Formula & Space group & System & Theory & Remark & Substitution energy [eV] \\
\hline
Zr6In2N & Fm-3m & O substituting for N, 1 in 4 & MACE-MPA-0 (machine-learned potential) & - & -1.6 \\
PtIn₅ & Fmmm, #69 & Sn(In) defect (site 2 of 3), 1 in every 20 substituted & OFR2 & doubtful: it includes the strain energy of another functional's geometry & 0.3 \\
Rh₂AgSe₄ & I4₁/amd, #141 & I(Se) defect, 1 in every 16 substituted & rev-vdW-DF2 & doubtful: it includes the strain energy of another functional's geometry & 0.0 \\
PdCu₂Sn₂ & P6̄m2, #187 & Pt(Pd) defect, 1 in every 6 substituted & r²SCAN & - & 0.0 \\
Co₆PtNi₂Al₃ & P1̄, #2 & Fe(Ni) defect, 1 in every 4 substituted & GGA-PBEsol & - & 0.1 \\
Pt₂Ni₁₂Ge₇ & P6̄, #174 & In(Ge) defect (site 1 of 3), 1 in every 14 substituted & HSE & doubtful: it includes the strain energy of another functional's geometry & 1.4 \\
BeCN₂ & I4̄2d, #122 & Zn(Be) defect, 1 in every 12 substituted & r²SCAN & - & 1.6 \\
AgC₂N₃ & Pnma, #62 & Se(C) defect (site 2 of 2), 1 in every 16 substituted & OFR2 & doubtful: it includes the strain energy of another functional's geometry & 1.8 \\
α-Li₃N & - & S(N) defect, 1 in every 8 substituted & LAK & doubtful: it includes the strain energy of another functional's geometry & -0.9 \\
LaNi2In & P63/mmc & Ba substituting for La, 1 in 8 & r²SCAN+SOC & doubtful: it includes the strain energy of another functional's geometry & 1.1 \\
PtSi₃As₂ & P1, #1 & Pd(Pt) defect (site 2 of 2), 1 in every 6 substituted & HSE & doubtful: it includes the strain energy of another functional's geometry & 1.0 \\
TiNbZnSn & Pmmm, #47 & Sb(Sn) defect, 1 in every 8 substituted & r²SCAN+SOC & doubtful: it includes the strain energy of another functional's geometry & 0.1 \\
Cd₂Zn₂S₃Se & Fmm2, #42 & Te(S) defect (site 2 of 2), 1 in every 12 substituted & r²SCAN+D3(BJ)-ATM & doubtful: it includes the strain energy of another functional's geometry & 1.1 \\
CaLaAuSn & F4̄3m, #216 & Pb(Sn) defect, 1 in every 8 substituted & GGA-PBEsol & - & 0.3 \\
ZrCo₃B₂ & R3̄m, #166 & Y(Zr) defect (site 1 of 2), 1 in every 6 substituted & PET-OMAD-S (machine-learned potential) & - & 0.7 \\
Pt₂S₂SeTe & P3m1, #156 & Sb(Te) defect (site 2 of 2), 1 in every 6 substituted & rev-vdW-DF2 & doubtful: it includes the strain energy of another functional's geometry & 0.1 \\
Ba2Au3Ga4Ge & C222 & Cd substituting for Ga (site 2 of 3), 1 in 12 & GGA-PBEsol & - & 0.4 \\
Sc₄Sb₃Te & Cmmm, #65 & In(Sc) defect (next to 5 Sb and 1 Te), 1 in every 16 substituted & r²SCAN & - & 2.8 \\
Ga₃AlBAs₅ & Imm2, #44 & Be(Al) defect, 1 in every 5 substituted & r²SCAN+SOC & doubtful: it includes the strain energy of another functional's geometry & 0.9 \\
GaSe & P6̄m2, #187 & C(Se) defect (site 1 of 2), 1 in every 16 substituted & HSE06+D3(BJ) & doubtful: it includes the strain energy of another functional's geometry & 4.6 \\
Mg₈PdAu₂ & Immm, #71 & Zn(Mg) defect (next to 2 Au, 8 Mg and 2 Pd), 1 in every 32 substituted & r²SCAN & - & 0.1 \\
cubic Laves phase YCo2 & Fd-3m & Hf substituting for Y, 1 in 8 & MS2 & doubtful: it includes the strain energy of another functional's geometry & -0.5 \\
KAuSe & Cmcm & Hg substituting for Au, 1 in 8 & PET-OMat-S (machine-learned potential) & doubtful: it relaxed to a cell whose proportions differ from the given one's by over 8% & 0.9 \\
ordered Cd₀.₂₅Hg₀.₇₅Te & Pmn2₁, #31 & Bi(Te) defect (site 2 of 3), 1 in every 16 substituted & HSE & doubtful: the cell isn't fully relaxed & 1.8 \\